- W (Im-3m), solute Ag on the (110) surface, unreconstructed, with the step along [1-11], on the vicinal (5 4 -1) surface with terraces 11.6 Å wide, one Ag per 8.2 Å of step, with Ag attached to the step as an adatom: DFT (PBEsol) z − z(unrelaxed step edge) -0.01 angstrom, Δx from the unrelaxed step edge (+x towards the lower terrace) 2.54 angstrom, closest Ag-W contact 2.69 angstrom
- hydroxylated h-La2O3(0001) with 10.0 OH nm⁻², surface O atom (bonded to 2 La, and to Ta of the adsorbate; 0.1 Å below the adsorbate-free surface's top heavy atom) beside the adsorbed product of the step O-H* + Ta(NtBu)(NEt2)3 → O-Ta(NtBu)(NEt2)2* + HNEt2, coverage 0.83 per nm²: r2SCAN+rVV10 (remark: one of several forms of this termination; the surface is metastable, as it has a lower form; the product may have lower forms) length of the shortest oxygen–lanthanum bond 2.47 angstrom, max. O-La bond distance 2.54 angstrom, distance from surface O to the bonded Ta atom of the adsorbate 1.92 angstrom